| Crystal | Space group | System | Functional | Result |
|---|---|---|---|---|
| Ca2SbI | P3m1 | - | DFT (PBEsol) | shear modulus (Hill average) 4.87 GPa; Young's modulus (Hill average) 13.79 GPa; elastic constant C11 43.92 GPa; elastic constant C12 17.05 GPa; elastic constant C13 18.82 GPa |
| zirconium tin telluride ZrSn2Te6 | P-3m1 | - | r²SCAN+D3(BJ) | shear modulus (Hill average) 13.92 GPa; Young's modulus (Hill average) 35.54 GPa; elastic constant C11 73.88 GPa; elastic constant C12 23.51 GPa; elastic constant C13 13.77 GPa; elastic constant C33 25.31 GPa |
| rhodium gallium phosphide Rh5GaP | P4/mmm | - | MACE-MPA-0 (machine-learned potential) | shear modulus (Hill average) 80.63 GPa; Young's modulus (Hill average) 215.7 GPa; elastic constant C11 303.8 GPa; elastic constant C12 189.8 GPa; elastic constant C13 169.6 GPa; elastic constant C33 322.1 GPa |
| Au4Pt3 | Imm2 | - | PET-OMat-S (machine-learned potential) | shear modulus (Hill average) 25.59 GPa; Young's modulus (Hill average) 73.20 GPa; Poisson's ratio (Hill average) 0.430; longitudinal speed of sound in a polycrystal 3.292 km/s; transverse speed of sound in a polycrystal 1.151 km/s; elastic Debye temperature 151.9 K |
| intermetallic Ta4CuAgGa2 | Pm | - | PET-OMat-S (machine-learned potential) | shear modulus (Hill average) 41.31 GPa; Young's modulus (Hill average) 112.1 GPa; Poisson's ratio (Hill average) 0.357; longitudinal speed of sound in a polycrystal 3.825 km/s; transverse speed of sound in a polycrystal 1.806 km/s; elastic Debye temperature 235.5 K |
| ordered Ba0.5Sr0.5Ga | C2 | - | PET-MAD-S 1.6 (machine-learned potential) | shear modulus (Hill average) 11.41 GPa; Young's modulus (Hill average) 29.35 GPa; highest zone-centre vibration of the computed cell 216.1 cm⁻¹; energy relative to the Cmcm order 9.175 meV/atom; Poisson's ratio (Hill average) 0.286; longitudinal speed of sound in a polycrystal 3.029 km/s |
| titanium bismuth antimonide TiBi2Sb | Cmc21 | - | MACE-MPA-0 (machine-learned potential) | shear modulus (Hill average) 27.39 GPa; Young's modulus (Hill average) 72.76 GPa; Poisson's ratio (Hill average) 0.329; longitudinal speed of sound in a polycrystal 3.337 km/s; transverse speed of sound in a polycrystal 1.686 km/s; elastic Debye temperature 191.7 K |
| Ca3Sr3As4N2 | P-62m | - | PET-OMAD-S+D3(BJ) (machine-learned potential) | shear modulus (Hill average) 20.18 GPa; Young's modulus (Hill average) 53.89 GPa; elastic constant C11 97.35 GPa; elastic constant C12 43.13 GPa; elastic constant C13 28.35 GPa; elastic constant C33 97.33 GPa |
| palladium copper oxide Pd3CuO | Pm-3m | - | PET-OMat-S (machine-learned potential) | shear modulus (Hill average) 27.54 GPa; Young's modulus (Hill average) 77.32 GPa; elastic constant C11 198.4 GPa; elastic constant C12 101.6 GPa; elastic constant C44 18.52 GPa; Poisson's ratio (Hill average) 0.404 |
| lanthanum gold oxide LaAuO2 | Pnnm | - | MACE-MPA-0 (machine-learned potential) | shear modulus (Hill average) 28.32 GPa; Young's modulus (Hill average) 75.14 GPa; Poisson's ratio (Hill average) 0.327; longitudinal speed of sound in a polycrystal 3.544 km/s; transverse speed of sound in a polycrystal 1.799 km/s; elastic Debye temperature 231.4 K |
| intermetallic Fe2Co5Ni | I4/mmm | - | PET-OMat-S (machine-learned potential) | shear modulus (Hill average) 80.18 GPa; Young's modulus (Hill average) 209.0 GPa; elastic constant C11 315.3 GPa; elastic constant C12 67.78 GPa; elastic constant C13 151.1 GPa; elastic constant C33 222.0 GPa |
| intermetallic Pd3Ni5 | Cmmm | - | EAM (force field) | shear modulus (Hill average) 50.21 GPa; Young's modulus (Hill average) 135.2 GPa; Poisson's ratio (Hill average) 0.347; longitudinal speed of sound in a polycrystal 4.608 km/s; transverse speed of sound in a polycrystal 2.230 km/s; elastic Debye temperature 320.7 K |
| intermetallic Sc4Ru | R-3m | - | SevenNet-0 (machine-learned potential) | shear modulus (Hill average) 13.41 GPa; Young's modulus (Hill average) 37.78 GPa; elastic constant C11 89.94 GPa; elastic constant C12 60.20 GPa; elastic constant C13 53.45 GPa; elastic constant C33 111.8 GPa |
| intermetallic MnFe2Co2 | Fmm2 | - | MEAM (force field) | shear modulus (Hill average) 63.32 GPa; Young's modulus (Hill average) 170.8 GPa; Poisson's ratio (Hill average) 0.349; longitudinal speed of sound in a polycrystal 5.771 km/s; transverse speed of sound in a polycrystal 2.780 km/s; elastic Debye temperature 411.8 K |
| Cs2SiAsP | Ima2 | - | PET-OMAD-S (machine-learned potential) | shear modulus (Hill average) 8.09 GPa; Young's modulus (Hill average) 21.00 GPa; Poisson's ratio (Hill average) 0.299; longitudinal speed of sound in a polycrystal 2.658 km/s; transverse speed of sound in a polycrystal 1.424 km/s; elastic Debye temperature 147.2 K |
| Mn4Rh4Ir3PtSi4 | P-43m | - | MACE-MPA-0 (machine-learned potential) | shear modulus (Hill average) 22.80 GPa; Young's modulus (Hill average) 66.14 GPa; elastic constant C11 224.2 GPa; elastic constant C12 219.8 GPa; elastic constant C44 65.87 GPa; Poisson's ratio (Hill average) 0.450 |
| AgSn2Sb | Imma | - | PET-MAD-S 1.6 (machine-learned potential) | shear modulus (Hill average) 16.78 GPa; Young's modulus (Hill average) 45.82 GPa; highest zone-centre vibration of the computed cell 139.6 cm⁻¹; energy relative to the R-3m order 36.26 meV/atom; Poisson's ratio (Hill average) 0.366; longitudinal speed of sound in a polycrystal 3.280 km/s |
| barium calcium vanadium oxide BaCaV2O7 | C2 | - | PET-OMAD-S (machine-learned potential) | shear modulus (Hill average) 21.14 GPa; Young's modulus (Hill average) 56.98 GPa; Poisson's ratio (Hill average) 0.348; longitudinal speed of sound in a polycrystal 4.963 km/s; transverse speed of sound in a polycrystal 2.397 km/s; elastic Debye temperature 317.9 K |
| intermetallic ZrScAg8 | C2/m | - | PET-MAD-S 1.6 (machine-learned potential) | shear modulus (Hill average) 29.74 GPa; Young's modulus (Hill average) 80.55 GPa; Poisson's ratio (Hill average) 0.354; longitudinal speed of sound in a polycrystal 3.805 km/s; transverse speed of sound in a polycrystal 1.808 km/s; elastic Debye temperature 230.1 K |
| intermetallic Co15AgSn4 | P4/mmm | - | PET-OMat-S (machine-learned potential) | shear modulus (Hill average) 49.18 GPa; Young's modulus (Hill average) 132.5 GPa; elastic constant C11 180.1 GPa; elastic constant C12 125.9 GPa; elastic constant C13 126.4 GPa; elastic constant C33 179.1 GPa |
| AlInAsSb | P4/mmm | on the lattice of InGaAsSb | PET-MAD-S 1.6 (machine-learned potential) | shear modulus (Hill average) 27.66 GPa; Young's modulus (Hill average) 72.00 GPa; elastic constant C11 101.2 GPa; elastic constant C12 61.28 GPa; elastic constant C13 24.39 GPa; elastic constant C33 122.2 GPa |
| Fe7Pt | Pmmm | - | PET-OMat-S (machine-learned potential) | shear modulus (Hill average) 71.03 GPa; Young's modulus (Hill average) 179.4 GPa; Poisson's ratio (Hill average) 0.263; longitudinal speed of sound in a polycrystal 4.729 km/s; transverse speed of sound in a polycrystal 2.682 km/s; elastic Debye temperature 384.4 K |
| ruthenium germanide RuGe | P6/mmm | on the lattice of FeGe | PET-OMat-S (machine-learned potential) | shear modulus (Hill average) 61.18 GPa; Young's modulus (Hill average) 173.1 GPa; elastic constant C11 488.6 GPa; elastic constant C12 424.7 GPa; elastic constant C13 220.8 GPa; elastic constant C33 417.4 GPa |
| intermetallic ReRu3 | P63/mmc | - | DFT (r2SCAN) | shear modulus (Hill average) 217.6 GPa; Young's modulus (Hill average) 542.3 GPa; elastic constant C11 629.5 GPa; elastic constant C12 216.1 GPa; elastic constant C13 196.6 GPa; elastic constant C33 732.1 GPa |
| Ag2LiSbSe4 | I-42m | - | DFT (PBEsol) | shear modulus (Hill average) 9.89 GPa; Young's modulus (Hill average) 27.35 GPa; elastic constant C11 43.22 GPa; elastic constant C12 33.43 GPa; elastic constant C13 36.43 GPa; elastic constant C33 52.55 GPa |
| TaAu6Sb | P4/mmm | - | MACE-MPA-0 (machine-learned potential) | shear modulus (Hill average) 13.78 GPa; Young's modulus (Hill average) 39.80 GPa; elastic constant C11 147.5 GPa; elastic constant C12 106.6 GPa; elastic constant C13 110.8 GPa; elastic constant C33 120.8 GPa |
| intermetallic OsNi4 | Immm | - | PET-OMat-S (machine-learned potential) | shear modulus (Hill average) 102.9 GPa; Young's modulus (Hill average) 268.9 GPa; Poisson's ratio (Hill average) 0.307; longitudinal speed of sound in a polycrystal 5.496 km/s; transverse speed of sound in a polycrystal 2.902 km/s; elastic Debye temperature 427.3 K |
| intermetallic Co2AgCu | I-4m2 | - | EAM (force field) | shear modulus (Hill average) 38.51 GPa; Young's modulus (Hill average) 105.6 GPa; highest zone-centre vibration of the computed cell 279.3 cm⁻¹; energy relative to the P4mm order 8.019 meV/atom; Poisson's ratio (Hill average) 0.371; longitudinal speed of sound in a polycrystal 4.532 km/s |
| magnesium tin zinc telluride MgSn2ZnTe4 | P2/m | - | DFT (PBEsol) | shear modulus (Hill average) 22.78 GPa; Young's modulus (Hill average) 59.52 GPa; Poisson's ratio (Hill average) 0.307; longitudinal speed of sound in a polycrystal 3.600 km/s; transverse speed of sound in a polycrystal 1.901 km/s; elastic Debye temperature 209.4 K |
| Cd3Sn2Se3Te2 | R-3m | - | PET-MAD-S 1.6 (machine-learned potential) | shear modulus (Hill average) 22.27 GPa; Young's modulus (Hill average) 58.57 GPa; elastic constant C11 81.75 GPa; elastic constant C12 39.33 GPa; elastic constant C13 38.44 GPa; elastic constant C33 79.13 GPa |
| BiIn4Ag2SbSe4 | C222 | - | DFT (PBEsol) | shear modulus (Hill average) 14.44 GPa; Young's modulus (Hill average) 39.32 GPa; Poisson's ratio (Hill average) 0.362; longitudinal speed of sound in a polycrystal 3.314 km/s; transverse speed of sound in a polycrystal 1.543 km/s; elastic Debye temperature 166.2 K |
| Pd15AgSn4 | P4/mmm | - | PET-OMat-S (machine-learned potential) | shear modulus (Hill average) 46.01 GPa; Young's modulus (Hill average) 124.6 GPa; elastic constant C11 180.3 GPa; elastic constant C12 123.6 GPa; elastic constant C13 124.0 GPa; elastic constant C33 179.6 GPa |